Simulation summary

formula, symmetry, system, functional, remark, workfunction [eV]
CrRh8, I4/mmm, "(100) surface, 8.0 Å film", r2SCAN, -, 4.36
FeIr2Pd(11-20) slab, "R3m, rhombohedral", 5.4-Å-thick slab, HISS, doubtful, 4.83
CaScHf2N4, Imma, "(110) surface, 4.6 Å film", r2SCAN, -, 2.54
Mg2Sn5, P4/mbm, "(100) surface, 5.2 Å film", HSE06, -, 4.19
AuAg6Zn2(110) slab, "C2/m, monoclinic", 11.4-Å-thick slab, LDA, -, 4.37
LaO3, Cmcm, "(001) surface, 10.4 Å film", PBEsol, -, 4.56
LaCu2P2(100) slab, "P4/nmm, tetragonal", 6.3-Å-thick slab, HSE06, -, 3.93
Ti4Rh5Al(110) slab, "P4/mmm, tetragonal", 8.2-Å-thick slab, PBEsol, -, 4.39
Ir2MnTe6, -, "(010)-oriented slab, ~8 Å thick, indexed on the ordered crystal's axes, outermost Ir replaced by Rh", PBEsol, -, 4.74
Sc2N(11-20) slab, "P6_3mc, hexagonal", 4.8-Å-thick slab, HSE06, -, 3.01
Y2RuCo, -, "(110) film, about 7 Å thick, with Cu for the outermost Co", HSE06, -, 3.68
NiCuAl, Cmcm, "(001) surface, 3.8 Å film", HSE06, -, 4.65
Ca2AgCu2(010) slab, "C2/c, monoclinic", 11.1-Å-thick slab, AM05, -, 2.40
Ta2W, -, "(001)-oriented slab, thickness ~10 Å, Nb replacing the outermost Ta atoms", HSE06, -, 3.80
SrZn3, Pmmn, "(100) surface, 10.7 Å film", r2SCAN, -, 3.51
Pd4AuSn, C2/m, "(100) surface, 8.4 Å film", r2SCAN+SOC, -, 4.46
PdAu3In2(100) slab, "C2/m, monoclinic", 12.0-Å-thick slab, PBEsol, -, 4.48
Hf4MoPd(110) slab, "P4/mmm, tetragonal", 9.4-Å-thick slab, r2SCAN+D3(BJ), -, 4.30
Pd2Au3Sn2(010) slab, "C2/m, monoclinic", 3.5-Å-thick slab, v2-sregTM, -, 4.62
Zr6C3O2, C2/m, "(110) surface, 9.4 Å film", BEEF-vdW, -, 3.52
ReTe2, -, "(001) film, about 13 Å thick", r2SCAN+rVV10, -, 4.75
CoCu2Al, -, "(11-20)-oriented slab, thickness ~8 Å, In replacing the outermost Al atoms", HSE06, doubtful, 4.23
MnAlSi(110) slab, "I4mm, tetragonal", 6.4-Å-thick slab, optPBE-vdW, -, 4.53
BaCu2Al(010) slab, "Pmmn, orthorhombic", 3.5-Å-thick slab, TM, -, 3.63
AgZnGa, -, "(11-20)-oriented slab, thickness ~9 Å, Cu replacing the outermost Ag atoms", PBEsol, -, 4.37
Pd4Ag5(001) slab, "I4/mmm, tetragonal", 7.9-Å-thick slab, HSE06, -, 4.60
Co3GaAl2(110) slab, "P4/mmm, tetragonal", 4.0-Å-thick slab, PBEsol+SOC, -, 4.75
ordered HfS1.75Se0.25, -, "neutral Hf vacancy (V_{Hf}) (site 2 of 4) in a sheet, simulation box of 36 atoms", SCAN+rVV10, doubtful, 6.60
BaAuNiSn2, -, "(100)-oriented slab, thickness: approx. 9 Å, indexing: ordered cell", r2SCAN, -, 3.66
Sc2Ni2Si(100) slab, "Immm, orthorhombic", 7.8-Å-thick slab, LDA, -, 4.19
PtPdIn(010) slab, "C2/m, monoclinic", 4.1-Å-thick slab, PBEsol, -, 4.70
Y4SeS2, R-3m, "(11-20) surface, 9.6 Å film", BEEF-vdW, -, 3.07